With CHGNet 0.3.0 (machine-learned potential), we obtain for ordered Si$_{1.5}$Sn$_{0.5}$C in P3m1, no. 156 (at 12 GPa) (remark: doubtful: it relaxed to a cell whose proportions differ from the given one's by over 8%) an atomic volume of 14 Å³ per atom. Calculations on Al$_3$B$_3$Sb$_4$As$_2$ in P3m1, no. 156 with PET-OMat-S (machine-learned potential) yield an atomic volume of 22 Å³ per atom. With DFT-HSE06, we obtain for zinc-blende Si$_{0.5}$Ge$_{0.5}$ (ε_[001] = +1%, uniaxial) an atomic volume of 21 Å³ per atom. Calculations on InMg$_2$SrGe in I4mm, no. 107 (at 3 GPa) with DFT-PBEsol yield an atomic volume of 24 Å³ per atom.